Simulation summary

Formula, Symmetry, Case, Functional, Result
hexagonal Mg3PtAl3Ge2, "P-62m, #189", "(10-10) surface plane, 11.7-Å-thick slab", r²SCAN+SOC, theoretical band-gap energy 0.00 eV
orthorhombic Sr5Ag2In, "Fmmm, #69", "point defect V_Sr (q = 0) (4-fold site), periodic cell with 32 atoms", HISS, "near-Fermi-level density of states (DOS, window half-width ≈ 0.4 eV) 0.587 states/eV per atom"